Simulation summary

* monoclinic ZnSnAl4O8 (C2/m), N_O center (next to 3 Al), N doping level: 12.5%: DFT (PBEsol) length of lattice vector a 10.14 angstrom, lattice parameter b 5.927 angstrom, cell length c 5.824 angstrom, ⟨dNN⟩ (dopant site, 3-fold coordination) 1.917 angstrom, volume change per atom -2.244 %
* Li2Ga2SeS3 (Cm): DFT (PBEsol) mass per unit volume 3.306 g/cm³, average nearest-neighbor distance 2.288 angstrom, length of lattice vector a 13.16 angstrom, lattice parameter b 3.832 angstrom, cell length c 6.638 angstrom, lattice parameter β (conventional cell) 99.73 deg
* tetragonal ordered SrHf0.5Ti0.5O3 (I4/m): DFT (PBEsol) one-third of the trace of the high-frequency dielectric tensor 5.251, static refractive index n(0) averaged over directions 2.292, Δn (ne − no) 0.020
* monoclinic Li4Co3OF8 (Cm), Mn_Co center (site 2 of 3), substituted fraction x = 1/9: r2SCAN+rVV10 net spin magnetic moment per cell 27 μB, largest atomic spin magnetic moment 3.299 μB